According to PBEsol, the band of the bend of OH bonded to Si (the 2nd highest in wavenumber of 3 such; one mode per cell) at the reacting site after the step O-H* + O-MoOCl3* → (O)2MoOCl2* + HCl (earlier: MoOCl4 binds at O-H and loses Cl as HCl) on amorphous SiO2 with 4.1 OH per nm² (1.5 nm² cell) (remark: such values missed their lab check in r2SCAN+rVV10; one small patch, and a learned potential made the glass; another conformer than in r2SCAN+rVV10; the product may have lower forms) has a harmonic wavenumber of 922 cm-1.